BaGaNiZn [R3m]
functional: MACE-MPA-0 (machine-learned potential)
elastic stiffness coefficient c44: 6.16 GPa
νH: 0.353

Ti2Mo2S5Se3 [P3m1], +2.25% shear strain between [11-20] and [1-100]
functional: r2SCAN+D3(BJ)
mean NN distance: 2.436 Å
distance from sulfur to the closest atom in its first coordination shell: 2.385 Å
longest S–X distance (X = first-shell neighbor): 2.442 Å

V2Se5 [P21/m]
functional: rVV10
remark: without LO-TO splitting
highest-frequency Γ mode without LO–TO splitting: 371 cm-1

AuNSr3 [Pm-3m]
functional: TM
ΔHf: -0.49 eV per atom

HfS6Sn2 [R-3], under 1.5 GPa
functional: HSE06+D3(BJ)
remark: without LO-TO splitting
highest-frequency Γ mode without LO–TO splitting: 350 cm-1

ordered Ga0.5Al0.5N [R-3m], uniaxial [11-20] strain of +2.4%
functional: GGA-PBEsol
calculated Eg: 1.90 eV

Li2Be2PSb [P4mm]
functional: PET-OMat-S (machine-learned potential)
ΔHf: -0.36 eV per atom

La7Tl [Fm-3m]
functional: SevenNet-0 (machine-learned potential)
remark: without LO-TO splitting
highest-frequency Γ mode without LO–TO splitting: 52 cm-1

In2B2As3Sb [Cm]
functional: GGA-PBEsol
DOS near EF (about ±0.4 eV): 0.215 states/eV per atom

Br2Fe2OS2Sr2 [I4/mmm]
functional: r²SCAN
magnetic moment: 0.87 μB/atom

Al3La4Ni [Pmm2], at the lattice parameters of La4NiGa3
functional: r²SCAN
mean NN distance: 2.760 Å
mean bond length between the Al site and its 2 nearest neighbours: 2.536 Å

AsAuPt6 [Fm-3m]
functional: PET-OMat-S (machine-learned potential)
B0: 205 GPa

AlN4Sc2Y [R-3m], under 6 GPa
functional: r²SCAN
lowest zone-center optical phonon frequency (negative if imaginary): 144.2 cm-1

IrMgZn2 [I4/mmm]
functional: HSE06
lowest zone-center optical phonon frequency (negative if imaginary): 119.6 cm-1

InSn [P6_3/mmc]
functional: GGA-PBEsol
cell volume per atom: 28.3 Å^3/atom

Ti6GaC [R-3]
functional: GGA-PBEsol
lowest zone-center optical phonon frequency (negative if imaginary): 103.7 cm-1